## zinc-blende AlAs (F-43m)
r²SCAN0 results
calculated Eg: 3.0 eV
measured: band gap 2.16 eV (approximate)

## K2AlH5 (P4/mmm, tetragonal)
PBEsol results
effective mass of electrons: 0.47 mₑ

## AgMg4Zn (Cmmm, orthorhombic)
LDA results
density of states within about 0.4 eV of the Fermi energy: 0.310 states/eV per atom

## CdNbPd2 (P4/mmm, tetragonal)
PBEsol results
ΔEf: -0.4 eV/atom